Q: What does DFT-r2SCAN give for Ca2Pd5InGe2 (calcium palladium indium germanide) in P4/mbm, no. 127?
A: The mean Bader charge on calcium atoms is 1.40 e, the mean Bader charge on palladium atoms is -0.66 e, the mean Bader charge on indium atoms is 0.48 e and the mean Bader charge on germanium atoms is 0.00 e.